| compound | space group | system | method | remark | result |
|---|---|---|---|---|---|
| vanadium monohydride (VH) | Cccm, orthorhombic | on the lattice of TaH | WC | - | density of states within about 0.2 eV of the Fermi energy 0.516 states/eV per atom; average Fermi velocity 3.028 10⁵ m/s |
| LiMnSb | P4/nmm | - | HSE06 | not the ground state; doubtful | mean atomic volume 23.8 Å^3/atom |
| Al$_2$STe$_2$ | Imm2, orthorhombic | - | PET-OMat-S (machine-learned potential) | - | formation enthalpy -0.63 eV/atom |
| Rb2K2SeS | Pmn21 | - | r2SCAN | without LO-TO splitting | highest-frequency Γ mode without LO–TO splitting 188 1/cm |
| LiAgAl$_2$S$_4$ | I$\bar{4}$, tetragonal | - | r2SCAN | - | mean atomic volume 20.5 Å^3/atom |
| MoRu$_3$Al$_2$ | P4/mmm, tetragonal | - | PBEsol+SOC | - | density of states within about 0.2 eV of the Fermi energy 0.655 states/eV per atom |
| Zr$_2$RuRh | Fm$\bar{3}$m, cubic | - | HSE06 | doubtful: it includes the strain energy of another functional's geometry | formation enthalpy -0.86 eV/atom |
| BeGePAs | Cc | - | PBEsol | - | bulk modulus B 82 GPa |
| Nb$_2$ZrC$_3$ | Immm, orthorhombic | - | r²SCAN+SOC | - | density of states within about 0.2 eV of the Fermi energy 0.307 states/eV per atom |
| LaAlPAs | Cm, monoclinic | - | evGW@r²SCAN | - | calculated bandgap energy 0.72 eV |
| NaB$_2$NbO$_6$ | R$\bar{3}$, rhombohedral | - | MACE-MPA-0 (machine-learned potential) | - | lowest zone-center optical phonon frequency (negative if imaginary) 133.3 1/cm |
| ZrRu3B | Pm-3m | - | HSE06 | without LO-TO splitting | highest-frequency Γ mode without LO–TO splitting 650 1/cm |